First-principles data

Hf_Sc (11-fold site) in Sc6RuTe2 (space group P31m) (1 in 18) was studied in PBEsol, where its density of states within about 0.4 eV of the Fermi level equals 0.933 states/eV per atom.
Within HISS, Sc6Se2S3 (space group C2/m) is found to have a density of states within about 0.4 eV of the Fermi level of 0.387 states/eV per atom.
Neutral Vac_O (site 1 of 3) in Ti4CO5 (space group P-1) (30-atom cell) was studied in HSE06, where its density of states within about 0.4 eV of the Fermi level equals 0.215 states/eV per atom.
SrMg2Ag2Sn2 (space group R-3m) was studied in HSE06, where its density of states within about 0.4 eV of the Fermi level equals 0.208 states/eV per atom.